Simulation summary

Compound & Symmetry & Method & Energy of mixing from V2Se5 and Ta2Se5 in the Pmmn structure [meV/atom] \\
\hline
TaV$_3$Se$_{10}$ & Pm & HSE06+D3 & 3.976 \\